DFT results

HfS<sub>6</sub>Sn<sub>2</sub> (space group #12), free-standing 2D crystal, 2 layers
functional: rev-vdW-DF2
valence band maximum below the vacuum level: 6.7 eV

InPtTh (space group #189)
functional: HSE06 hybrid DFT
density of states within about 0.4 eV of the Fermi energy: 0.366 states/eV per atom

AlC<sub>2</sub>Zr<sub>3</sub> MAX phase
functional: r2SCAN-L
density of states within about 0.4 eV of the Fermi energy: 0.289 states/eV per atom

Ag<sub>6</sub>BaInSr (space group #156)
functional: OFR2
mean atomic volume: 23 Å³ per atom